1. Ta₂CsSe₄ (space group Pmmn): DFT (r2SCAN) K_0 44 GPa
2. Ir₅FeLa₄ (space group C2/m): DFT (r2SCAN) K_0 120 GPa
3. ZnMgBa₄Te₂O₁₂ (space group R3̄m): r²SCAN+rVV10 K_0 135 GPa
4. Hf5Si3 (space group Pnma): DFT (r2SCAN) K_0 144 GPa
5. Ga₅In₃Zn₈O₂₀ (space group R3m): DFT (r2SCAN) K_0 172 GPa
6. Al₃RuCo₂ (space group P3̄m1): DFT (r2SCAN) K_0 205 GPa
7. V₂Mg₂C (space group P3̄m1): DFT-LDA K_0 64 GPa
8. Zr₃Sc₁₂LaN₁₆ (space group I4/mmm): DFT (r2SCAN) K_0 213 GPa